Calculated properties

At the PBEsol level, a 5-atom Nb cluster on the bare ZrN(100) surface (lowest-energy structure found, unreacted with the surface) (remark: the same calculation in r2SCAN+rVV10 missed its lab check; the program warned about an electronic state) shows an average energy per atom needed to remove all atoms of the cluster from the surface to vacuum as free atoms of 6.22 eV.